| Formula | Space group | System | Theory | Remark | Result |
|---|---|---|---|---|---|
| RbCuTiN2 | P-4m2, no. 115 | uniaxially strained by -1.5% along [100] | GGA-PBEsol | - | harmonic average of the effective mass of holes over crystal directions 1.321 mₑ; ΔE vs. the undeformed cell 1.784 meV/atom; uniaxial normal stress (compression negative) -2.238 GPa |
| Cr2Nb3N5 | P-6m2 | - | PET-OMat-S (machine-learned potential) | - | bulk modulus B 262 GPa |
| MgGeSb2 | Pna2_1, no. 33 | (001) plane strained biaxially by -1% | GGA-PBEsol | doubtful: the gap is so narrow that the bands may be inverted | electron band mass 0.34 mₑ |
| ZrNb5 | P2/m, no. 10 | uniaxially strained by +0.75% along [010] | GGA-PBE | - | a-axis lattice constant 2.931 Å; b-axis lattice constant 4.703 Å; unit-cell parameter c 8.186 Å; ρ_calc 8.179 g cm⁻³; average nearest-neighbour interatomic distance 2.834 Å; shortest Zr–neighbor distance in the first coordination shell 2.931 Å |
| BiMn2SbO6 | R3, no. 146 | spins antiparallel between neighbouring (0001) planes | SCAN | - | largest atomic spin magnetic moment 4.272 μ_B |
| W2MoSi6 | C2/m, no. 12 | (001) plane strained biaxially by -0.5% | GGA-PBEsol | - | ΔE vs. the undeformed cell 1.209 meV/atom; mean in-plane stress (negative in compression) -2.795 GPa |
| Bi2AlFeO6 | R3, no. 146 | - | GGA-PBE | - | ρ_calc 8.077 g cm⁻³; average nearest-neighbour interatomic distance 2.005 Å; a-axis lattice constant 5.540 Å; unit-cell parameter c 13.85 Å; Al-site bond length averaged over the 6 nearest neighbours 1.953 Å |
| 2H-GaP | - | +4.5% (11-20) biaxial strain, out-of-plane dimension fixed | GGA-PBEsol | - | average nearest-neighbour interatomic distance 2.402 Å; shortest Ga–neighbor distance in the first coordination shell 2.402 Å; longest Ga bond length in the first coordination shell 2.458 Å |
| WMoS2Se2 | P3m1, no. 156 | - | GFN1-xTB (tight binding) | doubtful: it relaxed to a cell whose proportions differ from the given one's by over 8% | bulk modulus B 56 GPa |
| MnZnAl4Te8 | C2 | +1% biaxial strain in the (001) plane, other dimensions held | GGA-PBEsol | - | average nearest-neighbour interatomic distance 2.650 Å; shortest Mn–neighbor distance in the first coordination shell 2.683 Å; longest Mn bond length in the first coordination shell 2.685 Å |
| WMoSe4 | - | 2D slab, biaxial strain ε∥ = +2% | Stillinger-Weber (force field) | - | lowest optical-branch frequency at the BZ center (negative for an imaginary mode) 120.7 1/cm |
| Ca6CoPdTi2O12 | R32, no. 155 | - | GGA-PBEsol | doubtful: a missing or small moment may come from starting with too little spin, or none | ρ_calc 4.394 g cm⁻³; average nearest-neighbour interatomic distance 2.073 Å; a-axis lattice constant 9.191 Å; unit-cell parameter c 10.75 Å; Pd-site bond length averaged over the 6 nearest neighbours 2.297 Å |